Simulation summary

When tetragonal intermetallic CaMgAl3 in I-4m2, tetragonal is calculated with DFT (r2SCAN), the v_F (rms) is 8.52 10⁵ m/s, the a-axis plasma frequency is 4.94 eV, the plasma frequency along the b axis is 4.94 eV and the plasma frequency along the c axis is 2.96 eV. When SrPd2Al in Pmmn is calculated with DFT (r2SCAN), the v_F (rms) is 7.39 10⁵ m/s, the a-axis plasma frequency is 5.58 eV, the plasma frequency along the b axis is 5.12 eV and the plasma frequency along the c axis is 2.24 eV.